DFT results

reaction IrF6* + Al* → IrF5* + AlF* on Al/Ir-terminated IrAl(110) precovered with 3.9 Al per nm², surface cell area 1.02 nm² by harmonic transition-state theory on rev-vdW-DF2 (remark: this method missed its lab check on clean surfaces' barriers; an adsorbed state may be short-lived; it may split as it lands; the saddle is mainly another motion than the bond's breaking; may be too fast, as any rise to the separated fragments isn't counted; further bonds break past the saddle) → base-10 logarithm of the per-site forward rate constant in s⁻¹ at 200 °C and unit coverages 9.1, base-10 logarithm of the per-site forward rate constant in s⁻¹ at 300 °C and unit coverages 9.8, base-10 logarithm of the per-site forward rate constant in s⁻¹ at 400 °C and unit coverages 10.2
Cu2Al3 [P-3m1], freestanding 0.61 nm thick membrane with (11-20) surface orientation, made, conduction along [0001] at 300 K, 3 atomic planes thick by RPBE on rescaled r²SCAN geometries (remark: not checked against measurements) → ballistic Landauer conductance per unit width at μ − EF = -0.2 eV 4.17 G₀/nm, ballistic Landauer conductance per unit width at μ − EF = -0.1 eV 4.00 G₀/nm, ballistic Landauer conductance per unit width at μ − EF = +0.1 eV 4.78 G₀/nm, ballistic Landauer conductance per unit width at μ − EF = +0.2 eV 5.61 G₀/nm